crystal	symmetry	case	functional	remark	formation energy E$_f$ [eV]
La3MnGaS7	P63	neutral H interstitial, 24-atom cell, from the pure elements	DFT-LDA	not the ground state; doubtful: it includes the strain energy of another functional's geometry	1.0